Simulation summary

According to r2SCAN ΔSCF on r2SCAN+rVV10 geometries, a surface Ga atom (bonded to 3 O, and to O of the adsorbate; 0.4 Å below the adsorbate-free surface's top heavy atom) beside intact adsorbed HCOOH on clean β-Ga2O3(010) surface (at a coverage of 0.73/nm²) (remark: its lab check passed, but had no case like this; the surface is metastable, as it has a lower form; at best metastable, as a reacted form is lower; a bond of the surface opens) has a Ga 2p3/2 BE shift from the substrate signal of 0.25 eV, a Ga 2p3/2 XPS shift due to initial-state effects, measured from the substrate's own peak of 0.22 eV and a Ga 2p3/2 XPS shift due to final-state effects, measured from the substrate's own peak of 0.03 eV.